DFT results

Within RPBE, a junction of two C49-phase ZrSi2(001) electrodes separated by a layer of O with an areal density of 2.4 atoms nm⁻² (sequence from the lowest layer up, close-packed atomic rows parallel to each other) (remark: the same calculation in r2SCAN missed its lab check; an idealized interface) is found to have a separation energy per unit area at the weakest plane of 1.85 J/m^2.

aqueous-phase Si–N bond cleavage by H2O, aided by ethylenediamine, in the SiN_x model cluster Si(NH2)3-N(SiH3)2 (second alternative to the lowest reaction path found, via an associative mechanism, 3 extra explicit waters, c(etchant) = 1 mol/L) was studied in ωB97M-V/C-PCM//B3LYP-D4 (remark: this method missed its lab check; ωB97M-V's Si-N barriers are far below those from measured etch rates), where its largest free energy barrier at 25 °C measured from the reactants or any preceding minimum equals 98.5 kJ/mol.

Within PBE0-D3(BJ) on r²SCAN+rVV10 geometries, the reaction B-N + NH3 → B-NH2 + H-N of one molecule with one B-N bond in amorphous SiBCN with 8 at.% H (Si₂₈B₂₄N₅₄C₈H₁₀ model) (at one 1.45 Å bond picked as typical, with the attacked B bonded to 2 N and 1 C, and the leaving N to 1 B and 2 Si at angles of 104° and 116° to the bond) (remark: the glass is a bond-switching model; this glass's gap and easiest reactions may be those of defects; the attacked bond doesn't fully break) is found to have a calculated transition-state band gap at Γ of 4.06 eV and a calculated Γ-point electronic gap of the cell in the reaction's final state of 4.15 eV.

Within r2SCAN meta-GGA, a (111)-oriented surface of ZnS (zinc sulphide) (F-43m) (step-cut slab, t = 18.7 Å, 2D cell parameters 7.63 Å, 7.63 Å and 60°, on one side, Zn at 1.71 Å inward of the atom nearest the vacuum) (remark: may depend on the slab's thickness) is found to have a partial charge from Bader analysis of 0.92 e and a closest Zn-S contact of 2.265 Å.

Within r²SCAN+rVV10, the reaction PhPO3H2 → C6H6O3P* + H* (by C-H scission; PhPO3H2 = phenylphosphonic acid) on clean Mo(110) surface (surface cell area 1.12 nm²) is found to have a net Bader charge of the reacting C atom at the TS of -0.42 e and a net Bader charge of the reacting H atom at the TS of -0.17 e.

H out-diffusion at the Rh(110) surface (1.6 H atoms/nm², from the most stable subsurface site within 2.15 Å of the surface to the most stable surface site) was studied in r²SCAN+rVV10 on rescaled rev-vdW-DF2 geometries, where its overall energy barrier without zero-point correction equals 0.03 eV.

the cleavage of the Si–O bond by HF in water for the Si(OH)2F-OSiH3 cluster model of SiO2 (3 extra explicit H2O, [etchant] = 1 M, associative pathway) was studied in LC-ωPBE-D3(BJ)/SMD//B3LYP-D4 (remark: this method missed its lab check; in ωB97M-V/SMD it lies below a neighboring minimum, so is no barrier from that side), where its Gibbs free energy of the second transition state (H transfer) relative to the separated reactants at 25 °C equals 32.6 kJ/mol.

Within B2GP-PLYP-D3(BJ)//ωB97X-D3(BJ), the gas-phase dissociative ionization e⁻ + AuMe(N2) → Au(N2) + CH3⁺ + 2 e⁻ (remark: not checked against measurements; a ligand is only loosely held, with no true bond) is found to have a thermodynamic threshold energy at 0 K of 12.99 eV.